{"compound": "Y2SeS2", "space_group": "Immm, no. 71", "method": "r2SCAN+rVV10", "m_h* (∥ c) [m₀]": 0.41, "hole effective mass along a [m₀]": 0.95, "hole effective mass along the b axis [m₀]": 2.0}
{"compound": "Ba2FeOsO6", "space_group": "R-3m, no. 166", "method": "r2SCAN+U", "effective mass of holes in the a–b plane [m₀]": 2.9, "m_h* (∥ c) [m₀]": 2.0}
{"compound": "Cd2SiAs4", "space_group": "Pnma", "method": "r2SCAN meta-GGA", "m_h* (∥ c) [m₀]": 0.25, "hole effective mass along the b axis [m₀]": 0.42, "hole effective mass along a [m₀]": 0.80}
{"compound": "Cs3Ge2Br5Cl2", "space_group": "I4/mmm, no. 139", "method": "r2SCAN+rVV10", "effective mass of holes in the a–b plane [m₀]": 0.093}
{"compound": "Na2LiTlBr4", "space_group": "Cmcm, no. 63", "method": "r2SCAN+rVV10", "hole effective mass along a [m₀]": 2.0, "m_h* (∥ c) [m₀]": 4.1, "hole effective mass along the b axis [m₀]": 4.3}
{"compound": "K2C5O9N8", "space_group": "P-1, no. 2", "method": "r2SCAN meta-GGA", "hole effective mass along the b axis [m₀]": 6.2}
{"compound": "SrZn2O3", "space_group": "Immm, no. 71", "method": "r2SCAN meta-GGA", "hole effective mass along the b axis [m₀]": 0.47, "hole effective mass along a [m₀]": 3.6, "m_h* (∥ c) [m₀]": 7.2}
{"compound": "NaBeCrS3", "space_group": "Cmcm, no. 63", "method": "r2SCAN meta-GGA", "hole effective mass along a [m₀]": 1.0, "m_h* (∥ c) [m₀]": 1.1, "hole effective mass along the b axis [m₀]": 12}
{"compound": "RbYSeS", "space_group": "P63mc", "method": "r2SCAN+rVV10", "effective mass of holes in the a–b plane [m₀]": 0.67}
{"compound": "SrCuCrS3", "space_group": "Cmcm, no. 63", "method": "r2SCAN meta-GGA", "hole effective mass along a [m₀]": 0.41, "m_h* (∥ c) [m₀]": 1.9, "hole effective mass along the b axis [m₀]": 4.3}
{"compound": "CaLaAl3O7", "space_group": "Cmm2, no. 35", "method": "r2SCAN meta-GGA", "hole effective mass along the b axis [m₀]": 2.9, "m_h* (∥ c) [m₀]": 3.2, "hole effective mass along a [m₀]": 19}
{"compound": "RbPuTeBr2", "space_group": "Cmcm, no. 63", "method": "r2SCAN+rVV10", "hole effective mass along a [m₀]": 0.42, "m_h* (∥ c) [m₀]": 0.99}